Simulation summary

[r2SCAN+rVV10] monolayer SnTe in the SnS structure, at -2% strain along the zigzag axis with the other axis held, uniform polarization reversal at fixed lattice, at the transition state (remark: not checked against measurements): minimum bond length d(Sn–Te) for Sn in 5-fold coordination = 2.89 Å, largest Sn–Te interatomic distance for Sn with 5 neighbours = 3.19 Å